Computed values

crystal & symmetry & case & functional & result \\
\hline
HfTaC2 & R-3m & (10-10) surface, 5.5 Å film & PBEsol & average nearest-neighbour interatomic distance 2.067 Å; vertical distance between the film's topmost and bottommost nuclei 4.413 Å; closest atom–atom distance 1.981 Å \\
RhCuAl2 & C2/m & (010) surface, 7.1 Å film & PBEsol & average nearest-neighbour interatomic distance 2.506 Å; vertical distance between the film's topmost and bottommost nuclei 5.664 Å; closest atom–atom distance 2.443 Å \\
intermetallic Pt4Pd & C2/m & (100) facet, 4.0-Å-thick slab & PBEsol & average nearest-neighbour interatomic distance 2.675 Å; vertical distance between the film's topmost and bottommost nuclei 2.603 Å; closest atom–atom distance 2.672 Å \\
PbBi & P4/mmm & (110) surface, 7.5 Å film & PBE & average nearest-neighbour interatomic distance 3.438 Å; vertical distance between the film's topmost and bottommost nuclei 4.828 Å; closest atom–atom distance 3.404 Å \\
SnGeSSe & R3m & (11-20) surface, 6.0 Å film & r2SCAN & average nearest-neighbour interatomic distance 2.457 Å; vertical distance between the film's topmost and bottommost nuclei 3.894 Å; closest atom–atom distance 2.326 Å \\
TiNbGe4 (titanium niobium germanide) & F222 & (110) facet, 8.7-Å-thick slab & PBE & average nearest-neighbour interatomic distance 2.609 Å; vertical distance between the film's topmost and bottommost nuclei 7.886 Å; closest atom–atom distance 2.553 Å \\
In2SeS & R3m & freestanding sheet, number of layers: 2 & PBE+D3(BJ) & average nearest-neighbour interatomic distance 2.599 Å; thickness t measured between outermost atomic centres 13.46 Å; mean interlayer d-spacing 8.186 Å \\
orthorhombic perovskite ZrSrO3 & Pnma & (001) facet, 5.8-Å-thick slab & PBE & average nearest-neighbour interatomic distance 2.099 Å; vertical distance between the film's topmost and bottommost nuclei 4.780 Å; closest atom–atom distance 1.946 Å \\
CoNiSi2 (cobalt nickel silicide) & P21 & (100) facet, 8.9-Å-thick slab & PBE & average nearest-neighbour interatomic distance 2.272 Å; vertical distance between the film's topmost and bottommost nuclei 7.925 Å; closest atom–atom distance 2.216 Å \\
Ni3S2 (nickel sulfide) & R32 & (0001) facet, 4.8-Å-thick slab & PBE & average nearest-neighbour interatomic distance 2.182 Å; vertical distance between the film's topmost and bottommost nuclei 3.952 Å; closest atom–atom distance 2.172 Å \\
Ca4Bi2O (calcium bismuth oxide) & I4/mmm & (100) facet, 4.7-Å-thick slab & r2SCAN & average nearest-neighbour interatomic distance 2.664 Å; vertical distance between the film's topmost and bottommost nuclei 3.387 Å; closest atom–atom distance 2.372 Å \\
ScAlO3 & R3c & (11-20) surface, 7.7 Å film & PBE & average nearest-neighbour interatomic distance 1.894 Å; vertical distance between the film's topmost and bottommost nuclei 6.721 Å; closest atom–atom distance 1.814 Å \\
Ga5P2As3 & R3m & (11-20) facet, 5.9-Å-thick slab & PBEsol & average nearest-neighbour interatomic distance 2.389 Å; vertical distance between the film's topmost and bottommost nuclei 4.514 Å; closest atom–atom distance 2.320 Å \\
PdSe2 (palladium selenide) & Pa-3 & (001) facet, 9.4-Å-thick slab & PBE & average nearest-neighbour interatomic distance 2.473 Å; vertical distance between the film's topmost and bottommost nuclei 7.873 Å; closest atom–atom distance 2.399 Å \\
Sr2CaF6 & P-3m1 & (11-20) surface, 3.9 Å film & LDA & average nearest-neighbour interatomic distance 2.270 Å; vertical distance between the film's topmost and bottommost nuclei 2.112 Å; closest atom–atom distance 2.200 Å \\
LiSbSe2 & P4/nmm & freestanding sheet, 1-layer-thick film & PBE+D3(BJ) & average nearest-neighbour interatomic distance 2.668 Å; thickness t measured between outermost atomic centres 8.641 Å; length of lattice vector a 3.981 Å \\
rutile MgF2 & P42/mnm & (001) surface, 13.7 Å film & PBEsol & average nearest-neighbour interatomic distance 1.951 Å; vertical distance between the film's topmost and bottommost nuclei 12.35 Å; closest atom–atom distance 1.883 Å \\
TaMoC2 (tantalum molybdenum carbide) & P-6m2 & (11-20) facet, 5.9-Å-thick slab & LDA & average nearest-neighbour interatomic distance 2.066 Å; vertical distance between the film's topmost and bottommost nuclei 4.305 Å; closest atom–atom distance 1.984 Å \\
CsFe2As2 (cesium iron arsenide) & I4/mmm & (101) facet, 10.8-Å-thick slab & PBEsol & average nearest-neighbour interatomic distance 2.529 Å; vertical distance between the film's topmost and bottommost nuclei 9.903 Å; closest atom–atom distance 2.257 Å \\
YAlN2 (yttrium aluminum nitride) & P3m1 & (11-20) facet, 8.6-Å-thick slab & PBEsol & average nearest-neighbour interatomic distance 1.980 Å; vertical distance between the film's topmost and bottommost nuclei 7.625 Å; closest atom–atom distance 1.797 Å \\
HfTiSi2 & Pmc21 & (010) surface, 5.1 Å film & PBEsol & average nearest-neighbour interatomic distance 2.503 Å; vertical distance between the film's topmost and bottommost nuclei 4.257 Å; closest atom–atom distance 2.384 Å \\
IrPtSi2 (iridium platinum silicide) & P21/m & (010) facet, 7.2-Å-thick slab & PBE & average nearest-neighbour interatomic distance 2.358 Å; vertical distance between the film's topmost and bottommost nuclei 5.424 Å; closest atom–atom distance 2.316 Å \\
orthorhombic SnSrO3 & Pnma & (001) facet, 11.6-Å-thick slab & PBE & average nearest-neighbour interatomic distance 2.139 Å; vertical distance between the film's topmost and bottommost nuclei 10.69 Å; closest atom–atom distance 1.963 Å \\
In2AlSb3 (indium aluminum antimonide) & P3m1 & (11-20) facet, 4.5-Å-thick slab & PBEsol & average nearest-neighbour interatomic distance 2.710 Å; vertical distance between the film's topmost and bottommost nuclei 3.034 Å; closest atom–atom distance 2.627 Å \\
TiSi (titanium silicide) & Cmmm & (100) facet, 10.9-Å-thick slab & PBEsol & average nearest-neighbour interatomic distance 2.614 Å; vertical distance between the film's topmost and bottommost nuclei 9.127 Å; closest atom–atom distance 2.593 Å \\
CdHgZnS3 (cadmium mercury zinc sulfide) & P3m1 & (11-20) facet, 8.0-Å-thick slab & PBEsol & average nearest-neighbour interatomic distance 2.381 Å; vertical distance between the film's topmost and bottommost nuclei 6.741 Å; closest atom–atom distance 2.254 Å \\
PtSeTe & P3m1 & (11-20) facet, 7.8-Å-thick slab & PBEsol & average nearest-neighbour interatomic distance 2.511 Å; vertical distance between the film's topmost and bottommost nuclei 5.983 Å; closest atom–atom distance 2.425 Å \\
InBP2 & R3m & (11-20) facet, 7.4-Å-thick slab & PBE & average nearest-neighbour interatomic distance 2.095 Å; vertical distance between the film's topmost and bottommost nuclei 6.594 Å; closest atom–atom distance 1.922 Å \\
intermetallic RuIr & P-6m2 & (11-20) facet, 5.5-Å-thick slab & PBE & average nearest-neighbour interatomic distance 2.571 Å; vertical distance between the film's topmost and bottommost nuclei 3.868 Å; closest atom–atom distance 2.560 Å \\
Ge2STe & Cm & (010) facet, 8.1-Å-thick slab & PBE & average nearest-neighbour interatomic distance 2.527 Å; vertical distance between the film's topmost and bottommost nuclei 6.375 Å; closest atom–atom distance 2.387 Å \\
Bi2Sb2SeTe5 & P2/m & freestanding sheet, number of layers: 2 & PBE+D3(BJ) & average nearest-neighbour interatomic distance 3.023 Å; thickness t measured between outermost atomic centres 17.52 Å; mean interlayer d-spacing 10.01 Å \\
AgAsO2 & C2 & (001) facet, 18.9-Å-thick slab & PBEsol & average nearest-neighbour interatomic distance 1.898 Å; vertical distance between the film's topmost and bottommost nuclei 16.51 Å; closest atom–atom distance 1.716 Å \\